[r²SCAN] Au₂PtSc₄Zn(112̄0) in R3̄m, 9.4 Å film: work function = 3.69 eV
[r²SCAN] Cu₃PSSe₃ in Cm, substitutional bismuth impurity at the selenium site (site 1 of 2), 1 in 12: unit cell dimension a = 7.716 Å, lattice parameter b = 7.679 Å, c lattice constant = 6.583 Å, average bond length at the dopant site (4 nearest neighbors) = 2.629 Å, ΔV/V (per-atom volumes) = 1.948 %
[r2SCAN+SOC] Mo₂TaTi(010) in Cmcm, 8.9 Å film: specific surface energy = 2.53 J/m²
[DD-PBE0] C₆Cs₂FeMgN₆ in Fm3̄m, neutral interstitial xenon atom, 32-atom cell: calculated largest eigenvalue gap in the neighborhood of the Fermi level = 6.909 eV, calculated HOMO-LUMO energy gap ΔEHL = 6.909 eV
[GAM] RbScTe₂(112̄0) in P6₃/mmc, 8.5 Å film (remark: doubtful: it includes the strain energy of another functional's geometry): specific surface energy = 0.18 J/m²
[HSE] SmTlSe2 in R-3m, (11-20) surface, 4.2 Å film: maximum local spin moment = 5.105 μB
[GGA-PBEsol] Ga₂SSe₂ in Cm (remark: doubtful: it relaxed to a cell whose proportions differ from the given one's by over 8%): volume = 23.7 Å3/atom
[r²SCAN] Hf2Ni4ZnGa in P-3m1: density of states within about 0.2 eV of the Fermi energy = 0.626 states/eV per atom